Simulation summary

HfNi7As2 (I4/mmm), neutral Ni-site vacancy (4-fold site), 50-atom supercell, referenced to the pure elements by r2SCAN -> E_f 0.01 eV
Hf3Zr3CN5 (Pmm2), neutral O at an interstitial site, 24-atom supercell, referenced to the pure elements by BEEF-vdW (remark: doubtful: it includes the strain energy of another functional's geometry) -> E_f 0.20 eV
Hf2Ti2N3 (P-1), neutral Ti interstitial, 35-atom supercell, referenced to the pure elements by PBEsol -> E_f 5.81 eV
Ge7S3SeTe3 (P1), neutral antisite Se on the S sublattice (site 2 of 3), 70-atom supercell, referenced to the pure elements by r2SCAN (remark: doubtful: it includes the strain energy of another functional's geometry) -> E_f 0.06 eV
CsMg2Cd2As3 (Pmmm), neutral As-site vacancy (4-fold site), 32-atom supercell, referenced to the pure elements by r2SCAN -> E_f 2.53 eV
ordered Mg0.5Zn0.5Sc (P4mm), neutral Mg-site vacancy, 32-atom supercell, referenced to the pure elements by r2SCAN -> E_f 1.83 eV
C15 ZrFe2, neutral Zr-site vacancy, 24-atom simulation cell, Fe-rich chemical potentials by SCAN (remark: doubtful: it includes the strain energy of another functional's geometry) -> E_f 2.58 eV
ScWCr4 (F-43m), neutral Sc-on-Cr antisite, 24-atom cell, from the pure elements by r2SCAN+rVV10 (remark: doubtful) -> E_f 1.69 eV